First-principles data

compound; space group; method; result
rhombohedral K₄CdCl₆ (potassium hexachlorocadmate); R3̄c, #167; r²SCAN+rVV10; "per-axis rms displacement of K atoms from equilibrium at 0 K 0.067 Å; per-axis rms displacement of Cd atoms from equilibrium at 0 K 0.044 Å; per-axis rms displacement of Cl atoms from equilibrium at 0 K 0.064 Å"
monoclinic Ba1 Cu7 K3 S6; C2/m, #12; r²SCAN; "per-axis rms displacement of K atoms from equilibrium at 0 K 0.062 Å; per-axis rms displacement of Ba atoms from equilibrium at 0 K 0.043 Å; per-axis rms displacement of Cu atoms from equilibrium at 0 K 0.052 Å; per-axis rms displacement of S atoms from equilibrium at 0 K 0.054 Å"
CeCr2Al20; Fd-3m; r²SCAN; "per-axis rms displacement of Ce atoms from equilibrium at 0 K 0.033 Å; per-axis rms displacement of Cr atoms from equilibrium at 0 K 0.040 Å; per-axis rms displacement of Al atoms from equilibrium at 0 K 0.055 Å"
ε-tricopper antimonide; -; r²SCAN; "per-axis rms displacement of Cu atoms from equilibrium at 0 K 0.052 Å; per-axis rms displacement of Sb atoms from equilibrium at 0 K 0.038 Å"
triclinic Cr1 Mn1 O3; P1̄, #2; r²SCAN+U; "per-axis rms displacement of Mn atoms from equilibrium at 0 K 0.037 Å; per-axis rms displacement of Cr atoms from equilibrium at 0 K 0.036 Å; per-axis rms displacement of O atoms from equilibrium at 0 K 0.051 Å"
monoclinic silicon arsenide; C2/m, #12; r²SCAN+rVV10; "per-axis rms displacement of Si atoms from equilibrium at 0 K 0.049 Å; per-axis rms displacement of As atoms from equilibrium at 0 K 0.043 Å"
orthorhombic Ca1 K1 O4 V1; Cmcm, #63; r²SCAN; "per-axis rms displacement of K atoms from equilibrium at 0 K 0.058 Å; per-axis rms displacement of Ca atoms from equilibrium at 0 K 0.050 Å; per-axis rms displacement of V atoms from equilibrium at 0 K 0.039 Å; per-axis rms displacement of O atoms from equilibrium at 0 K 0.065 Å"
BaMn2(PO4)2; R-3; r²SCAN+U; "per-axis rms displacement of Ba atoms from equilibrium at 0 K 0.040 Å; per-axis rms displacement of Mn atoms from equilibrium at 0 K 0.045 Å; per-axis rms displacement of P atoms from equilibrium at 0 K 0.040 Å; per-axis rms displacement of O atoms from equilibrium at 0 K 0.058 Å"
orthorhombic P4 Si1 Sr3; Pnma, #62; r²SCAN; "per-axis rms displacement of Sr atoms from equilibrium at 0 K 0.045 Å; per-axis rms displacement of Si atoms from equilibrium at 0 K 0.050 Å; per-axis rms displacement of P atoms from equilibrium at 0 K 0.053 Å"
monoclinic Co(HSeO₃)₂·2H₂O; P2₁/c, #14; r²SCAN+U+rVV10; "per-axis rms displacement of Co atoms from equilibrium at 0 K 0.045 Å; per-axis rms displacement of H atoms from equilibrium at 0 K 0.135 Å; per-axis rms displacement of Se atoms from equilibrium at 0 K 0.043 Å; per-axis rms displacement of O atoms from equilibrium at 0 K 0.069 Å"
scheelite-type barium tungstate; I4₁/a, #88; r²SCAN; "per-axis rms displacement of Ba atoms from equilibrium at 0 K 0.038 Å; per-axis rms displacement of W atoms from equilibrium at 0 K 0.033 Å; per-axis rms displacement of O atoms from equilibrium at 0 K 0.064 Å"
monoclinic Ba1 Ge1 S4 Si1; P2₁/m, #11; r²SCAN+rVV10; "per-axis rms displacement of Ba atoms from equilibrium at 0 K 0.043 Å; per-axis rms displacement of Ge atoms from equilibrium at 0 K 0.048 Å; per-axis rms displacement of Si atoms from equilibrium at 0 K 0.050 Å; per-axis rms displacement of S atoms from equilibrium at 0 K 0.057 Å"
ZrTa2N; P4/nmm; r²SCAN; "per-axis rms displacement of Zr atoms from equilibrium at 0 K 0.033 Å; per-axis rms displacement of Ta atoms from equilibrium at 0 K 0.028 Å; per-axis rms displacement of N atoms from equilibrium at 0 K 0.052 Å"
tetragonal N2 Pt1 Y2; I4/mmm, #139; r²SCAN; "per-axis rms displacement of Y atoms from equilibrium at 0 K 0.034 Å; per-axis rms displacement of Pt atoms from equilibrium at 0 K 0.032 Å; per-axis rms displacement of N atoms from equilibrium at 0 K 0.053 Å"
rhombohedral As1 Fe1 Ni2 O6; R3, #146; r²SCAN+U; "per-axis rms displacement of Ni atoms from equilibrium at 0 K 0.037 Å; per-axis rms displacement of Fe atoms from equilibrium at 0 K 0.038 Å; per-axis rms displacement of As atoms from equilibrium at 0 K 0.031 Å; per-axis rms displacement of O atoms from equilibrium at 0 K 0.051 Å"
monoclinic K₄P₂O₆·4H₂O; Cc, #9; r²SCAN; "per-axis rms displacement of K atoms from equilibrium at 0 K 0.065 Å; per-axis rms displacement of H atoms from equilibrium at 0 K 0.134 Å; per-axis rms displacement of P atoms from equilibrium at 0 K 0.048 Å; per-axis rms displacement of O atoms from equilibrium at 0 K 0.074 Å"